First-principles data

tetragonal Pd4PtAlI2 (No. 139) was studied in PBEsol with the coupling to phonons, where its Sommerfeld coefficient equals 6.92 mJ/(mol K²).
Within r²SCAN, MgCoGa (P4/nmm) is found to have a heat of formation of -0.11 eV atom⁻¹.
monoclinic Ac2Te3Cl (No. 14) was studied in r2SCAN+D4, where its mean atomic volume equals 32.7 Å³ per atom.
Within HSE, tetragonal InSn2Cl5 (No. 140) is found to have a computed energy gap of 3.49 eV.
triclinic Li3La7(BO3)8 (No. 1) was studied in r²SCAN, where its mean atomic volume equals 11.9 Å³ per atom.
LaTh2 (I4/mmm) was studied in r²SCAN, where its α²F-weighted log-average phonon energy from r2SCAN equals 7.1 meV, its clean-limit London penetration depth (r2SCAN) equals 55 nm, its clean-limit coherence length (r2SCAN) equals 23 nm, its Fermi-surface variation of the superconducting energy gap Δ calculated with r2SCAN equals 28 % and its λep⟨(ħω)²⟩ with the r²SCAN functional equals 94 meV².
ScPtCd (Cmcm) was studied in GGA-PBEsol, where its mass per unit volume equals 10.61 g cm⁻³ and its density of states at the Fermi energy equals 0.63 per eV per atom.
the orthorhombic WNiB2(112) surface (No. 62) (ISPIN = 1) was studied in r²SCAN, where its E_vac − EF equals 5.13 eV.
Within r²SCAN, monoclinic K2CaZrO4 (No. 12) is found to have an ε_inf of 3.41, a min. optical phonon freq. (Γ point) of 105 cm^-1, an ω_max(Γ) with LO–TO splitting of 611 cm^-1, a lowest IR-active phonon frequency of 105 cm^-1 and a zero-frequency birefringence of 2.76.
Within HSE, K2PdTe2 (Immm) is found to have a computed energy gap of 0.90 eV.
monoclinic Cs4RbAu2Cl3 (No. 10) was studied in r2SCAN+rVV10, where its mass per unit volume equals 5.39 g cm⁻³, its ΔE vs. competing phases equals 18 meV/atom and its crystal binding energy relative to isolated atoms equals 3.05 eV atom⁻¹.
Within a fit to the RPA's screening (on r2SCAN's bands), tetragonal BaSeS2 (No. 113) is found to have a range-separation parameter μ of 1.27 Å⁻¹.